{"formula": "NiBa₂Si₃", "sg": "P-62m, hexagonal", "xc": "r²SCAN", "net spin moment [μB/atom]": 0.00}